First-principles data

formula, system, functional, remark, isotropic ²⁷Al HFCC [MHz], axial part b of the aluminum-27 hyperfine interaction (A∥ = A_iso + 2b) [MHz]
2H-AlN, "Li-Ge pair (Li(Al)–Ge(Al)), charge +1, spin 1, about C1 symmetry, nucleus: Al with 4 N at 1.87 to 1.90 Å, 4.62 Å from the atom with the most spin", PBEsol on HSE06 geometries, the ground state is unsure; the isotropic part lacks core polarization, -9.37, 0.40